Computed values

ordered Na₀.₂₅Li₀.₇₅AuBr₂ [R3̄m, no. 166] by DFT-r2SCAN → LiAuBr₂–NaAuBr₂ mixing energy (R3̄m endmembers as reference) 5.984 meV/atom